DFT results

PBEsol on HSE06 geometries predicts that nitrogen on the aluminum site in wurtzite AlN (charge -2, spin 1, about Cs symmetry, nucleus: Al with 4 N at 1.86 to 1.93 Å, 2.41 Å from the atom with the most spin, mean of 2 alike) (remark: the isotropic part lacks core polarization) has a ²⁷Al Fermi contact coupling A_iso of 30.0 MHz and an axial part b of the aluminum-27 hyperfine interaction (A∥ = A_iso + 2b) of 2.29 MHz. HSE predicts that iron replacing aluminum in sapphire (Al2O3) (charge +2, spin 3/2, about C3 symmetry, nucleus: Al with 6 O at 1.82 to 2.03 Å, 2.68 Å from the atom with the most spin) (remark: the isotropic part lacks core polarization) has a ²⁷Al Fermi contact coupling A_iso of 1.75 MHz and an axial part b of the aluminum-27 hyperfine interaction (A∥ = A_iso + 2b) of 1.10 MHz.